First-principles data

mBEEF predicts that a free-standing 2D crystal of CaBi2O4 (#166) (1L nanosheet) has an ionization potential of 4.85 eV.

hybrid DFT (HSE06) gives V6WO12 (R-3) a largest spin moment on one atom of 1.646 μB.

PET-OMAD-S (machine-learned potential) predicts that an Al-for-In substitution in Y4Zn3In (#166) (1 of 4 replaced) has a substitution energy of 0.24 eV.

HSEsol predicts that a neutral Co-site vacancy (next to 10 Co and 2 Pt) in Co8Pt (#139) (supercell of 27 atoms) (remark: doubtful: the cells may be in different spin or electronic states, so their differences needn't come from the stated change) has a density of states within about 0.4 eV of the Fermi level of 0.329 states/eV per atom, a spin polarisation near the Fermi level of -41.32 %, a net spin moment of the cell of 46.22 μB and a largest spin moment on one atom of 2.210 μB.